DFT results

Task: estimate the DFT (r2SCAN) result for Ni migration by the vacancy mechanism in TaSi2 (P6222) (on Si's site, paired with a vacancy of Si).
Answer: Bader charge of Ni (in the lowest state) -0.45 e, magnetic moment of Ni (in the lowest state) 0.0 μB, relaxation volume (in the lowest state) -1.2 Å³, shortest Ni-Si distance (in the lowest state) 2.45 Å and shortest Ni-Ta distance (in the lowest state) 2.64 Å

Q: What does scalar-relativistic r2SCAN give for the As–Br pair (neutral atoms, isolated) (lowest state found, impact parameter b = 0, vs. E_cm) (remark: not checked against measurements)?
A: The distance of closest approach (at 1 eV) is 1.788 Å, the distance of closest approach (at 3 eV) is 1.713 Å, the distance of closest approach (at 10 eV) is 1.557 Å, the distance of closest approach (at 30 eV) is 1.347 Å, the distance of closest approach (at 100 eV) is 1.070 Å and the distance of closest approach (at 300 eV) is 0.824 Å.

Task: estimate the CCSD(T)//ωB97X-D3(BJ) result for the unimolecular decomposition of CdH2(g) to CdH(g) and H(g) (remark: not checked against measurements).
Answer: bond dissociation energy at 0 K 3.03 eV

Q: What does PBEsol + Boltzmann transport with a constant mean free path give for IrYGe2 (No. 71) (r²SCAN geometry, a < b < c setting) (remark: the same calculation in r2SCAN missed its lab check; so anisotropic that a polycrystal's value can lie far from the mean)?
A: The ordinary weak-field Hall coefficient at 295 K (negative if electron-like) (field along a) is -23.2 ×10⁻¹⁰ m³/C, the ordinary weak-field Hall coefficient at 295 K (negative if electron-like) (field along b) is 5.27 ×10⁻¹⁰ m³/C, the ordinary weak-field Hall coefficient at 295 K (negative if electron-like) (field along c) is 3.18 ×10⁻¹⁰ m³/C and the ordinary weak-field Hall coefficient at 295 K (negative if electron-like) (averaged over directions) is -4.92 ×10⁻¹⁰ m³/C.

Q: What does DFT (r2SCAN) give for the coherent twin on (111) whose composition plane is a cation layer in magnesium monoxide (MgO) (No. 225) (with a periodicity of 30 Å) (remark: not checked against measurements)?
A: The theoretical band gap narrowing is 0.505 eV, the valence band edge relative to the perfect crystal's is 0.014 eV and the conduction band edge relative to the perfect crystal's is -0.492 eV.

Task: estimate the r2SCAN+rVV10 result for ZrO2, polar orthorhombic phase (Pca21) (fully relaxed cell).
Answer: mean Born effective charge of Zr 5.38 e and mean Born effective charge of O -2.69 e

Task: estimate the r2SCAN+rVV10 result for a C atom (bonded to 3 H and C; one of 4 alike) of gaseous (diisopropylamino)silane (SiH3(NiPr2)) (in the isolated-molecule limit).
Answer: bond length C-H 1.09 Å and bond length C-C 1.53 Å

Task: estimate the HSE06 ΔSCF on r2SCAN geometries result for a random atom in amorphous In-Ga-Zn-O (In:Ga:Zn = 1:1:2) (pristine structure) (remark: not checked against measurements; a learned potential made the glass).
Answer: core-level O 1s binding-energy shift (relative to its element's mean in the defect-free film, mean over the 4 sites where it's bonded to 2 In, 1 Ga and 1 Zn) 0.10 eV, core-level O 1s binding-energy shift (relative to its element's mean in the defect-free film, mean over the 3 sites where it's bonded to 2 In and 2 Zn) -0.13 eV, core-level O 1s binding-energy shift (relative to its element's mean in the defect-free film, mean over the 7 sites where it's bonded to 1 In, 1 Ga and 1 Zn) -0.22 eV, core-level O 1s binding-energy shift (relative to its element's mean in the defect-free film, mean over the 4 sites where it's bonded to 1 In, 1 Ga and 2 Zn) -0.15 eV, core-level O 1s binding-energy shift (relative to its element's mean in the defect-free film, mean over the 8 sites where it's bonded to 1 In and 3 Zn) -0.18 eV and core-level O 1s binding-energy shift (relative to its element's mean in the defect-free film, mean over the 3 sites where it's bonded to 4 Zn) -0.05 eV

Task: estimate the r2SCAN on r2SCAN+rVV10 geometries result for the reaction Si-N + HF → Si-F + H-N of one molecule with one Si-N bond in non-crystalline Hf2Si2O5N2 (at one 1.68 Å bond picked as typical, with the attacked Si bonded to 3 O and 1 N, and the leaving N to 2 Si and 1 Hf at angles of 117° and 121° to the bond) (remark: the same calculation in r2SCAN+rVV10 missed its lab check on reaction energies; a learned potential made the glass; other bonds change too; the search is unsure in glasses with a metal; the molecule splits at another bond first).
Answer: reaction energy (from the free gas and the empty glass, negative if favourable) -0.49 eV

Task: estimate the HSE06 ΔSCF on r2SCAN geometries result for a pair made of Sb on the Sn site and a vacant Sn site in cassiterite (tin(IV) oxide) (charge -3, atom: Sb with 6 O at 1.89 to 2.07 Å, part of the defect) (remark: such values missed their lab check, which had only other elements).
Answer: core-level Sb 3d binding-energy shift (relative to Sb on Sn's site at charge +1) -1.92 eV

Q: What does ωB97M-V//r2SCAN+rVV10 give for (cyclopentadienyl)tris(dimethylamido)hafnium adsorbed on a full inhibitor layer of methanesulfonic acid (bound by MeSO3H + NH2* → CH3SO3* + NH3; 3.4 per nm²), less one molecule per cell, on amorphous Si3N4 surface with 4.3 NH2 nm⁻² and 4.3 NH nm⁻² (slab cell with a surface area of 1.16 nm²) (remark: not checked against measurements; one patch of a glass that a learned potential made; the slab has a lower form)?
A: The molecular adsorption energy (negative if bound) is -1.11 eV.

Task: estimate the RPBE//r2SCAN+rVV10 result for the reaction Zr(hfac)2* + 2 F* → Zr vacancy + ZrF2(hfac)2(g) at a top Zr atom (originally bonded to 6 F) on β-ZrF4(-111) (1.80 nm² cell) (remark: not checked against measurements).
Answer: desorption energy of the etch product -0.73 eV